Simulation summary

- PCl₂ in P1̄: vdW-DF-C09 lowest optical phonon frequency at Γ (imaginary shown as negative) 79.51 cm^-1
- intermetallic TaWCo₃Ni₃ in Amm2: EAM (force field) lowest optical phonon frequency at Γ (imaginary shown as negative) 53.00 cm^-1